compound; symmetry; system; method; result
Pd2AuIn; P4/mmm; -; SCAN+rVV10; "D(E) averaged from about 0.2 eV below to about 0.2 eV above E_F 0.171 states/eV per atom; mean Fermi speed 6.430 10⁵ m/s"
LuBiO4; P21/c; +0.5% strain applied along the [001] axis; HSE06; maximum distance from Bi to its first-shell neighbors 2.132 Å
CrAuTe4; P2/m; -; MACE-MPA-0 (machine-learned potential); heat of formation -0.2 eV/atom
ZrRu7; Fm-3m; -; PBEsol+DMFT; "largest paramagnetic-state d-shell local moment at long times 0.145 μB; largest equal-time local magnetic moment of any d shell 1.609 μB; quasiparticle mass enhancement 1.224"
In2PbS5; P1; fixed In2SnS5 cell; TM; CBM effective mass 0.33 m_e
D019 MoIr3; -; -1.5% equibiaxial strain in (0001), other strain components zero; MS2; computed electronic band gap 0.0 eV
hexachlorobenzene (perchlorobenzene); -; -; HSE06+D3; "theoretical density 1.902 g/cc; avg. NN distance r_NN 1.547 Å; lattice constant a 8.281 Å; lattice constant b 5.184 Å; length of lattice vector c 12.28 Å; conventional unit cell angle β 109.3 °"
C7H8N4Te; P21; -; r2SCAN+D3(BJ); computed direct band gap 1.733 eV